Computed values

According to r2SCAN, Ho2Pt8B (space group #38) has a r2SCAN plasma frequency of 3.95 eV, a r2SCAN square-wire resistivity ρ (w = 8 nm, T = 300 K) of 26.7 μΩ·cm, a phonon-limited resistivity at 77 K from the Ziman formula (r2SCAN) of 6.71 μΩ·cm, an electron transport lifetime τ_tr at 300 K (Drude model, r2SCAN) of 9.7 fs, a temperature coefficient of resistivity (TCR) due to electron-phonon scattering at 300 K, calculated with r2SCAN of 0.348 % per K and a ratio of the largest to the smallest principal resistivity calculated with r2SCAN of 3.28.
According to r2SCAN, Sc3Mo4 (space group #166) has a volume of 18.3 A^3/atom.
At the Boltzmann equation in r2SCAN level, Al2CO (space group #166) shows a relative coherence contribution to the lattice thermal conductivity at 300 K (BTE, r2SCAN) of 2.80 %, a κ_ph anisotropy ratio (max/min, 300 K, r2SCAN-BTE) of 1.24, a lattice thermal conductivity along the least conductive direction at 300 K (BTE, r2SCAN) of 14.71 W/(m K), a mean relative spectral width of the phonon modes at 300 K from Boltzmann transport theory at the r²SCAN level of 1.44 % and a directionally averaged lattice thermal conductivity κ_L at 300 K from the r2SCAN phonon BTE of 15.89 W/(m K).
According to r2SCAN, of the electrons alone, at long wavelengths, CaF2 (space group #225) has an optical birefringence of 0.000 and a refr. index of 1.483. Measurements on it find a refractive index of 1.434 (fluorspar, at 589 nm). Measurements on CaF2 (Fm-3m) find a size of the birefringence of 0.0025 (evaporated film, from columnar microstructure, optic axis normal to film).
According to r2SCAN, RbSbTeO6 (space group #74) has a compression modulus of 128 GPa.
At the r2SCAN level, Cu2Ga2SeS3 (space group #5) shows a r2SCAN-BTE phonon thermal conductivity at 300 K, maximised over all directions of 10.15 W/(m K).
According to HSE06, ordered Mg0.2Zn0.8Te (space group #82) (temperature: 300) has a κ_L along c at 300 K (HSE06, phonon BTE) of 14.08 W/(m K).
At the r2SCAN level, ZrTi4N2 (space group R-3m) (remark: the magnetic order is undecided) shows a total magnetic moment per atom of 0.00 μB per atom.
According to r2SCAN, Y2IrGa3 (space group Cm) has a degree of current spin polarization (negative when minority-spin dominated) of 0.00 %, a ħω_p (minimum over directions) of 3.24 eV, a largest plasma energy ħω_p along any direction of 4.74 eV, a product of bulk resistivity and electron mean free path of 16.0 10⁻¹⁶ Ω m², a minimum ρλ over the transport axes of 11.4 10⁻¹⁶ Ω m² and a highest ρλ among the transport axes of 20.6 10⁻¹⁶ Ω m².
At the r2SCAN level, α-Ta2C (space group P-3m1) shows a formation energy per atom of -0.69 eV atom⁻¹. Experiment gives it a formation enthalpy of -197.5 kJ/mol, or -0.6823 eV/atom (298 K).
At the r2SCAN+rVV10 level, a Mn3Fe(011) slab (space group #47) shows a surface energy per unit area of 2.48 J m-2.
At the MPB, on r2SCAN with the gap of HSE06 level, stannite-type CuZn2GaS4 shows a minimum waveguide pitch (two guides, λ = 1310 nm) of 1487 nm.
At the r2SCAN level, MgAlCrS4 (space group #62) shows an integrated intensity of the strongest infrared band of 449 km/mol per formula unit, a ΣI_IR/V (all modes) of 22.48 km/mol per Å³, a relative contribution of the strongest band to the total infrared intensity of 15 % and an ω_max(Γ) without LO-TO splitting of 496 cm^-1.
At the r2SCAN level, ScNi2Si3 (space group #139) (remark: the magnetic order is undecided) shows a highest magnetic moment on any atom of 0.34 μ_B, a volume magnetization μ_0M of 0.05 T, an absolute spin polarisation at the Fermi level of 4 % and a FM stabilisation energy against the most favourable competing order of 0.0 meV per magnetic atom.
According to r2SCAN+rVV10, Mg4Nb6O19 (space group #197) has a D_calc of 4.69 g/cm3, a signed distance to the hull of all other phases (positive above) of 221 meV per atom and an energy of cohesion of 6.32 eV atom⁻¹.
According to r2SCAN+U, NaGdTi2O6 (space group #31) (remark: the magnetic order is undecided) has a highest magnetic moment on any atom of 6.87 μ_B, a volume magnetization μ_0M of 0.73 T and a FM stabilisation energy against the most favourable competing order of 0.0 meV per magnetic atom.